Simulation summary

Calculations on a F–Li defect pair (F_O–Li_Zn) in IGZO [#10] (Ga and Zn ordered in rows, charge +1, spin 1/2, on the O site with 3 In and 1 Zn at a mean 2.12 Å, about Cs symmetry) with PBEsol on HSE06 geometries yield a summed spin population Σρ(F) of 0.00 electrons, a summed spin population Σρ(Ga) of -0.01 electrons, a summed spin population Σρ(In) of 0.00 electrons, a summed spin population Σρ(Li) of 0.00 electrons, a summed spin population Σρ(O) of 0.93 electrons and a summed spin population Σρ(Zn) of 0.09 electrons.
Calculations on a F–vacancy defect pair (F_O–Vac_O) in monoclinic hafnium oxide [#14] (charge -2, spin 1/2, on the O site with 4 Hf at a mean 2.20 Å and the O site with 3 Hf at a mean 2.08 Å, about C1 symmetry) with r2SCAN on HSE06 geometries yield a summed spin population Σρ(F) of 0.00 electrons, a summed spin population Σρ(Hf) of 0.68 electrons and a summed spin population Σρ(O) of 0.32 electrons.
Calculations on F on O's site next to P on Si's site in alpha-quartz SiO2 [P3221] (charge +1, spin 1/2, about C1 symmetry) with DD-PBE0 on HSE06 geometries (remark: this charge is never the stable one) yield a summed spin population Σρ(F) of 0.00 electrons, a summed spin population Σρ(O) of 0.41 electrons, a summed spin population Σρ(P) of 0.59 electrons and a summed spin population Σρ(Si) of 0.01 electrons.